Simulation summary

1. Ni4Pt4V3 (Immm): DFT-r2SCAN nearest neighbours (Ni–Ni) 2.54 Å, nearest neighbours (Ni–Pt) 2.55 Å, nearest neighbours (V–Pt) 2.57 Å, nearest neighbours (V–Ni) 2.58 Å